Crystal; Space group; Theory; Elastic constant C33 [GPa]; Elastic constant C44 [GPa]; Poisson's ratio (Hill average); Longitudinal speed of sound in a polycrystal [km/s]; Transverse speed of sound in a polycrystal [km/s]; Elastic Debye temperature [K]
Zn3S2Te; P6_3mc; PBEsol; 126.0; 24.54; 0.302; 4.622; 2.461; 292.4